{"compound": "Si2N2O", "space_group": "Cmc21", "method": "r2SCAN+D3(BJ)-ATM", "theoretical widest gap near the Fermi level [eV]": 5.685, "theoretical gap between filled and empty levels [eV]": 5.685}